GGA-PBEsol gives random substitution of rhodium by tungsten in rhodium aluminide [Pm-3m] (11.8 per 100 lattice sites, or 24% of the Rh sites) a shortest W–W distance of 2.44 Å, a shortest W–Rh distance of 2.91 Å, a shortest W–Al distance of 2.50 Å, a shortest Rh–Rh distance of 2.89 Å, a shortest Rh–Al distance of 2.43 Å and a shortest Al–Al distance of 2.70 Å.